First-principles data

Crystal; Theory; Remark; Reaction energy (each species adsorbed separately) [eV]
loss of one H atom from adsorbed CH3CH2CH3 to the Al/Sc-terminated Al3Sc(111) surface, leaving CH3CH2CH2* and H*; r2SCAN+rVV10//rev-vdW-DF2; not checked against measurements; 0.01